Computed values

- La5NiAg2 (Pbam): r2SCAN mean Bader basin volume (La) 28.9 Å³, mean Bader basin volume (Ni) 26.6 Å³, mean Bader basin volume (Ag) 35.8 Å³
- La5SbTe5 (C2/m): r²SCAN+rVV10 mean Bader basin volume (La) 24.3 Å³, mean Bader basin volume (Sb) 44.5 Å³, mean Bader basin volume (Te) 47.3 Å³
- Sc3Au3Sb4 (I-43d): r2SCAN mean Bader basin volume (Sc) 12.3 Å³, mean Bader basin volume (Au) 25.5 Å³, mean Bader basin volume (Sb) 27.5 Å³
- BaMg2N2 (P-3m1): r2SCAN mean Bader basin volume (Ba) 23.8 Å³, mean Bader basin volume (Mg) 5.6 Å³, mean Bader basin volume (N) 21.7 Å³
- CaMgPt2Ga2 (P-3m1): r2SCAN mean Bader basin volume (Ca) 14.1 Å³, mean Bader basin volume (Mg) 5.5 Å³, mean Bader basin volume (Pt) 29.5 Å³, mean Bader basin volume (Ga) 17.3 Å³
- zircon-type ScVO4: r2SCAN mean Bader basin volume (Sc) 8.4 Å³, mean Bader basin volume (V) 7.3 Å³, mean Bader basin volume (O) 13.7 Å³
- CaMgPtGa (Amm2): r2SCAN mean Bader basin volume (Ca) 14.5 Å³, mean Bader basin volume (Mg) 8.5 Å³, mean Bader basin volume (Pt) 35.2 Å³, mean Bader basin volume (Ga) 24.7 Å³
- C3HI2NS (P21/c): r²SCAN+rVV10 mean Bader basin volume (C) 10.5 Å³, mean Bader basin volume (H) 6.8 Å³, mean Bader basin volume (N) 15.2 Å³, mean Bader basin volume (S) 26.0 Å³, mean Bader basin volume (I) 44.2 Å³
- Ti3V3Ir2 (Pmm2): r2SCAN mean Bader basin volume (Ti) 10.3 Å³, mean Bader basin volume (V) 11.7 Å³, mean Bader basin volume (Ir) 25.0 Å³
- spinel Y2CdSe4: r²SCAN+rVV10 mean Bader basin volume (Y) 15.1 Å³, mean Bader basin volume (Cd) 22.5 Å³, mean Bader basin volume (Se) 36.6 Å³
- La2Ag4InSn3 (P-4m2): r2SCAN mean Bader basin volume (La) 25.1 Å³, mean Bader basin volume (Ag) 22.9 Å³, mean Bader basin volume (In) 23.8 Å³, mean Bader basin volume (Sn) 26.4 Å³
- RaZnP2O7 (P-1): r2SCAN mean Bader basin volume (Ra) 27.2 Å³, mean Bader basin volume (Zn) 10.2 Å³, mean Bader basin volume (P) 2.8 Å³, mean Bader basin volume (O) 15.4 Å³
- Y2CuAu (P21/m): r2SCAN mean Bader basin volume (Y) 16.9 Å³, mean Bader basin volume (Cu) 24.6 Å³, mean Bader basin volume (Au) 32.6 Å³
- LiSrScF6 (P-31c): r2SCAN mean Bader basin volume (Li) 2.9 Å³, mean Bader basin volume (Sr) 17.6 Å³, mean Bader basin volume (Sc) 8.1 Å³, mean Bader basin volume (F) 16.3 Å³
- MgCl2·12H2O (P21/c): r²SCAN+rVV10 mean Bader basin volume (Mg) 4.6 Å³, mean Bader basin volume (O) 20.1 Å³, mean Bader basin volume (H) 2.0 Å³, mean Bader basin volume (Cl) 35.0 Å³
- Co4AgGa5 (P4/mmm): r2SCAN mean Bader basin volume (Co) 12.0 Å³, mean Bader basin volume (Ag) 17.6 Å³, mean Bader basin volume (Ga) 12.2 Å³
- AgCu2Br6 (C2/c): r²SCAN+U+rVV10 mean Bader basin volume (Ag) 17.8 Å³, mean Bader basin volume (Cu) 14.4 Å³, mean Bader basin volume (Br) 31.7 Å³
- In4SnBi (Pmmn): r2SCAN mean Bader basin volume (In) 26.3 Å³, mean Bader basin volume (Sn) 29.2 Å³, mean Bader basin volume (Bi) 32.9 Å³
- YCrO4 (I4122): r²SCAN+U mean Bader basin volume (Y) 12.0 Å³, mean Bader basin volume (Cr) 7.6 Å³, mean Bader basin volume (O) 14.9 Å³
- CaIrGa2Al2 (Pmma): r2SCAN mean Bader basin volume (Ca) 13.9 Å³, mean Bader basin volume (Ir) 32.8 Å³, mean Bader basin volume (Ga) 21.3 Å³, mean Bader basin volume (Al) 10.3 Å³
- Fe7Al4Ge6 (Im-3m): r2SCAN mean Bader basin volume (Fe) 12.7 Å³, mean Bader basin volume (Al) 8.9 Å³, mean Bader basin volume (Ge) 17.3 Å³
- ZnMn3O10 (P-1): r²SCAN+U+rVV10 mean Bader basin volume (Zn) 10.2 Å³, mean Bader basin volume (Mn) 6.7 Å³, mean Bader basin volume (O) 13.3 Å³
- Mg (I4/mmm): r2SCAN mean Bader basin volume (Mg) 22.5 Å³
- MgCd2Te3 (Cc): r²SCAN+rVV10 mean Bader basin volume (Mg) 7.6 Å³, mean Bader basin volume (Cd) 24.5 Å³, mean Bader basin volume (Te) 49.5 Å³
- V12GaAs3 (Pmmm): r2SCAN mean Bader basin volume (V) 11.5 Å³, mean Bader basin volume (Ga) 16.6 Å³, mean Bader basin volume (As) 18.5 Å³
- ordered Hf0.5Ti0.5Zn (Fm-3m): r2SCAN mean Bader basin volume (Hf) 16.2 Å³, mean Bader basin volume (Ti) 12.4 Å³, mean Bader basin volume (Zn) 18.6 Å³
- BaCaPd2Al4 (Amm2): r2SCAN mean Bader basin volume (Ba) 27.3 Å³, mean Bader basin volume (Ca) 16.2 Å³, mean Bader basin volume (Pd) 33.8 Å³, mean Bader basin volume (Al) 17.5 Å³
- La2Y3Co2 (C2/m): r2SCAN mean Bader basin volume (La) 37.6 Å³, mean Bader basin volume (Y) 23.6 Å³, mean Bader basin volume (Co) 28.3 Å³
- La2LuS3 (P-3m1): r2SCAN mean Bader basin volume (La) 22.7 Å³, mean Bader basin volume (Lu) 14.5 Å³, mean Bader basin volume (S) 26.7 Å³
- La2Rh3PtGe4 (P-4m2): r2SCAN mean Bader basin volume (La) 20.7 Å³, mean Bader basin volume (Rh) 19.8 Å³, mean Bader basin volume (Pt) 22.2 Å³, mean Bader basin volume (Ge) 16.2 Å³
- Mg5Al9 (R-3m): r2SCAN mean Bader basin volume (Mg) 7.5 Å³, mean Bader basin volume (Al) 25.5 Å³
- Ca2Au3Si (Pmm2): r2SCAN mean Bader basin volume (Ca) 13.3 Å³, mean Bader basin volume (Au) 27.9 Å³, mean Bader basin volume (Si) 20.2 Å³